Q: What does SevenNet-l3i5 (machine-learned potential) give for YNaOS (space group P3m1) (using the YAgOS cell parameters) (remark: without LO-TO splitting)?
A: The highest-frequency Γ mode without LO–TO splitting is 559 cm-1.

Q: What does EAM (force field) give for PdAuAg6 (space group P4/mmm) (-0.8% biaxial strain in the (001) plane)?
A: The mean atomic volume is 16.5 Å^3/atom.

Task: estimate the DFT (PBEsol) result for ilmenite-type CoMnO₃ (+0.8% biaxial strain parallel to (0001)) (remark: not the ground state).
Answer: density of states N(E) averaged over approximately EF ± 0.2 eV 0.796 states/eV per atom, degree of spin polarisation around EF -53.89 %, maximum site-projected spin moment 2.764 μB, E_strain 1.005 meV/atom and mean in-plane stress (negative in compression) 2.480 GPa

Q: What does DFT (PBE) give for HfMoS5 (space group I4mm) (remark: without LO-TO splitting)?
A: The highest-frequency Γ mode without LO–TO splitting is 500 cm-1.

Task: estimate the MACE-MPA-0+D3(BJ) (machine-learned potential) result for InS (space group R3m).
Answer: lowest q = 0 optical phonon frequency ν_opt (minus sign if imaginary) 54.19 cm-1

Task: estimate the DFT (PBEsol) result for In₂AsAl₂N₅ (space group R3m).
Answer: mean atomic volume 13.0 Å^3/atom

Q: What does DFT (r2SCAN) give for Sc₂InN₃ (space group I4/mmm)?
A: The mean atomic volume is 11.9 Å^3/atom.

Task: estimate the B3LYP result for RbPbI₂Br (space group Pmmm) (Pmmm initial structure).
Answer: calculated Eg 3.26 eV

Q: What does DFT (PBEsol) give for rutile-type CoF₂ (+1.6% biaxial strain parallel to (001), zero out-of-plane strain) (remark: without LO-TO splitting)?
A: The highest-frequency Γ mode without LO–TO splitting is 435 cm-1.

Task: estimate the DFT-LDA result for a 2D sheet of CrNbSe₄.
Answer: density of states N(E) averaged over approximately EF ± 0.2 eV 0.467 states/eV per atom, degree of spin polarisation around EF 11.48 % and maximum site-projected spin moment 2.472 μB

Task: estimate the DFT (r2SCAN) result for Rb2CsScF6 (space group I4/m) (+1.2% biaxial strain in the (110) plane).
Answer: mean atomic volume 20.7 Å^3/atom

Task: estimate the DFT (PBEsol) result for Cu₂Mn₃VO₈ (space group R3̄m).
Answer: formation energy from the elements -1.61 eV per atom